{"formula": "Au2AgZn4 (0001)", "sg": "R-3m", "case": "film thickness 13.8 Å", "xc": "HSE06", "remark": "doubtful: it includes the strain energy of another functional's geometry", "γ_surf [J m⁻²]": 0.85}
{"formula": "BaCa4TeSe4", "sg": "C2/m", "xc": "r2SCAN", "average volume per atom [Å3/atom]": 29.4}